Simulation summary

WTiO5 [Pmm2]
functional: r²SCAN
a-axis length: 3.800 angstrom
lattice parameter b: 12.62 angstrom
cell length c: 3.826 angstrom

TaTl3S3Se [R3m]
functional: r²SCAN
a-axis length: 10.83 angstrom
cell length c: 7.027 angstrom

Ru2GeSn [P4/mmm]
functional: r²SCAN
a-axis length: 3.092 angstrom
cell length c: 6.305 angstrom

Cu3P [P63cm], Sn_P defect, 1 of 6 replaced
functional: r²SCAN
a-axis length: 7.098 angstrom
cell length c: 7.178 angstrom
mean distance between the dopant and its 8 nearest neighbours: 2.616 angstrom
atomic volume change ΔΩ/Ω0: 5.357 %

Pt5Ge2 [C2/c]
functional: r²SCAN
a-axis length: 10.88 angstrom
lattice parameter b: 5.609 angstrom
cell length c: 7.489 angstrom
density: 16.40 g/cc
mean NN distance: 2.466 angstrom
lattice angle β of the conventional cell: 96.52 °

Bi5ZnSr8 [I-4]
functional: r²SCAN
a-axis length: 10.17 angstrom
cell length c: 10.18 angstrom

HfTaN [P4/nmm]
functional: r²SCAN
a-axis length: 3.306 angstrom
density: 14.67 g/cc
mean NN distance: 2.155 angstrom
average distance between each Ta atom and its closest neighbour: 2.143 angstrom

Pt5Ni3 [P4/mmm], Zn substituting for Ni (site 1 of 2), 16.7% Zn
functional: GGA-PBEsol
a-axis length: 2.717 angstrom
cell length c: 14.66 angstrom
mean distance between the dopant and its 12 nearest neighbours: 2.656 angstrom
atomic volume change ΔΩ/Ω0: 0.917 %

NbZrSe2Te2 [P2/m], Cl_Te defect, 1 of 8 replaced
functional: r²SCAN+D3(BJ)
a-axis length: 6.397 angstrom
lattice parameter b: 3.698 angstrom
cell length c: 6.617 angstrom
mean distance between the dopant and its 3 nearest neighbours: 2.691 angstrom
atomic volume change ΔΩ/Ω0: -0.469 %

K2NiF4-type Ca2SiO4 [I4/mmm], Co substituting for Si, 1 in 5
functional: r²SCAN
a-axis length: 3.597 angstrom
cell length c: 11.73 angstrom
mean distance between the dopant and its 6 nearest neighbours: 1.916 angstrom
atomic volume change ΔΩ/Ω0: 2.530 %

ordered Sn0.5Ge0.5Se, free-standing 2D crystal
functional: GGA-PBEsol
a-axis length: 4.071 angstrom
lattice parameter b: 8.330 angstrom
separation of the outermost nuclei along the surface normal: 2.782 angstrom

RuWB4 [P-6m2], Mo_W defect, 1 of 4 replaced
functional: r²SCAN
a-axis length: 2.916 angstrom
cell length c: 7.494 angstrom
mean distance between the dopant and its 8 nearest neighbours: 2.287 angstrom
atomic volume change ΔΩ/Ω0: -0.063 %

LaMg8Ca3 [R3m], Mn_Mg defect (site 1 of 4), 1 of 32 replaced
functional: GGA-PBEsol
a-axis length: 6.141 angstrom
cell length c: 30.09 angstrom
mean distance between the dopant and its 6 nearest neighbours: 2.984 angstrom
atomic volume change ΔΩ/Ω0: -0.930 %

ordered Cd0.2Hg0.6Zn0.2Te [C2], Al_Hg defect (site 2 of 3), 1 of 9 replaced
functional: r²SCAN
a-axis length: 6.454 angstrom
lattice parameter b: 32.55 angstrom
cell length c: 4.588 angstrom
mean distance between the dopant and its 4 nearest neighbours: 2.651 angstrom
atomic volume change ΔΩ/Ω0: -0.097 %

Mg3Au2In [P4/mmm]
functional: r²SCAN
a-axis length: 3.288 angstrom
cell length c: 10.66 angstrom
density: 8.377 g/cc
mean NN distance: 2.871 angstrom
min. internuclear distance: 2.810 angstrom

MoSnSe3Te [P3m1], Bi_Te defect, 1 of 4 replaced
functional: r²SCAN+rVV10
a-axis length: 3.624 angstrom
cell length c: 12.67 angstrom
mean distance between the dopant and its 3 nearest neighbours: 2.904 angstrom
atomic volume change ΔΩ/Ω0: -1.071 %